Task: estimate the ωB97X-D3(BJ) result for the transition state of the gas-phase protolysis MoCp2Cl2 + HI → MoCpCl2I + CpH (triplet pathway, step 2 of 2).
Answer: d(H–C) for the bond formed by the reaction 1.10 angstrom and Mayer bond order of the new H–C bond made by the reaction 0.92

Task: estimate the detailed balance with unit sticking on RPBE//rev-vdW-DF2 result for RuCl3 adsorbed on Al/Ru-terminated RuAl(110) (remark: the same calculation in rev-vdW-DF2 missed its lab check on binding energies; some starts fell apart, so it may be short-lived).
Answer: log₁₀ of the desorption rate coefficient in s⁻¹ at 200 °C -13.8, log₁₀ of the desorption rate coefficient in s⁻¹ at 300 °C -8.2 and log₁₀ of the desorption rate coefficient in s⁻¹ at 400 °C -4.2

Q: What does HSE06 on r²SCAN geometries give for an O atom (bonded to 4 In at 2.14 to 2.23 Å) in amorphous In-Ga-Zn oxide (In:Ga:Zn = 3:2:1) (defect-free, quenched sample 3) (remark: such values missed their lab check; a learned potential made the glass)?
A: The ¹⁷O QCC (C_Q) is -1.70 MHz.

Task: estimate the harmonic transition-state theory on optB88-vdW//rev-vdW-DF2 result for the reaction CO* → C* + O* on Ni-terminated δ-Ni2Si(100) (axes b < a < c) precovered with 5.7 CO per nm² (supercell area of 1.05 nm²) (remark: the same calculation in rev-vdW-DF2 missed its lab check on clean surfaces' barriers).
Answer: 200 °C forward rate constant, log10(k/s⁻¹) -10.9, 300 °C forward rate constant, log10(k/s⁻¹) -7.0, 400 °C forward rate constant, log10(k/s⁻¹) -4.2, log10 of the reverse rate constant in s⁻¹ at 300 °C, per site at unit coverages 7.2 and log10 of the reactive sticking coefficient at 300 °C, neglecting site blocking by the layer -10.1

Q: What does DFT (PBEsol) give for the band of the Al-Cl stretch of Cl bonded to Al (mixed with the Zn-O stretch of O bonded to Al and two Zn; one mode per cell) at the reacting site after the step O-H* + O-AlCl2* → (O)2AlCl* + HCl (earlier: AlCl3 monomer binds at O-H and loses Cl as HCl) on amorphous InGaZnO<sub>4</sub> with 6.9 OH/nm² (1.2 nm² surface cell) (remark: one small patch, and a learned potential made the glass; other bonds also changed, which the equation doesn't show; the product may have lower forms)?
A: The average interatomic distance in the bonds that stretch is 2.168 angstrom.

Task: estimate the harmonic transition-state theory on rev-vdW-DF2 result for the reaction MoH2Cp2* → MoH2(cyclo[CCHCHCHCH])(Cp)* + H* on Mo/Si-terminated tetragonal MoSi2(110) (remark: this method missed its lab check on barriers; an adsorbate's ring lies on the surface, and has nearly left its metal).
Answer: log10 of the reverse rate constant in s⁻¹ at 300 °C, per site at unit coverages 3.0

Q: What does r²SCAN on HSE06 geometries give for Ca substituting for Ga adjacent to Fe substituting for Ga in monoclinic Ga<sub>2</sub>O<sub>3</sub> (charge -1, spin 5/2, on the Ga site with 6 O at a mean 2.00 Å and the Ga site with 6 O at a mean 2.00 Å, about C1 symmetry, nucleus: O with 1 Ga at 1.80 Å, 1 Fe at 1.88 Å and 1 Ca at 2.21 Å, 1.88 Å from the atom with the most spin)?
A: The electric quadrupole interaction constant eQV_zz/h of O-17 is -4.21 MHz and the net unpaired spin inside the atomic Voronoi polyhedron is 0.214 electrons.

Task: estimate the ωB97X-D3(BJ) result for the product complex of the gas-phase ligand exchange CoCl2 + AlH(CH3)2 → CoHCl + Al(CH3)2Cl (quartet).
Answer: Co–Cl distance (bond broken in the reaction) 2.31 angstrom, MBO of the Co–Cl bond that breaks in the reaction 0.56, Al–H distance (bond broken in the reaction) 4.62 angstrom, MBO of the Al–H bond that breaks in the reaction 0.00, d(Co–H) for the bond formed by the reaction 1.56 angstrom and Mayer bond order of the new Co–H bond made by the reaction 1.00